First-principles data

[DD-RSH-CAM] ZnTe, strontium-on-zinc substitution (Sr_{Zn}): d_min(Sr–Te), q = +2 = 3.23 Å, off-centre displacement of the Sr atom at charge +2 = 1.38 Å, d_min(Sr–Te), q = 0 = 3.00 Å, off-centre displacement of the Sr atom at charge 0 = 1.75 Å